GGA-PBEsol run on tetragonal K4HF3 (P4/mmm) finished: average volume per atom = 19.3 Å3/atom
GGA-PBE run on cubic LiZnP (F-43m), (001) biaxial strain, ε = -2% finished: CBM effective mass = 0.32 m0
SevenNet-l3i5 (machine-learned potential) run on CsCl-type TiRu, uniaxially strained by +3% along [001] finished: lowest zone-center optical phonon frequency (negative if imaginary) = 140.7 cm^-1
GGA-PBEsol run on monoclinic CuAg2TeS3Br (Cm) finished: CBM effective mass = 0.25 m0
PBEsol+D3 run on tetragonal AlBN2 (P-4m2), (100) biaxial strain, ε = +1% finished: CBM effective mass = 0.42 m0
GGA-PBEsol run on orthorhombic HfZrTi2Si8 (C222), +3.6% shear deformation between [100] and [001] finished: average distance from each atom to its closest neighbor = 2.581 Å, shortest Ti–neighbor distance in the first coordination shell = 2.602 Å, d_max from Ti to its first coordination shell = 2.882 Å
GGA-PBE run on rhombohedral Zn2SnGeO6 (R3), (0001) biaxial strain, ε = +1.5% finished: CBM effective mass = 0.17 m0
MACE-MPA-0 (machine-learned potential) run on trigonal LiCrAsBr (P3m1) finished: second-order elastic constant C44 = 15.01 GPa, Poisson's ratio (Voigt–Reuss–Hill average) = 0.299, polycrystalline longitudinal sound velocity = 3.864 km/s, aggregate shear-wave velocity VS = 2.067 km/s, θD from elastic constants = 254.3 K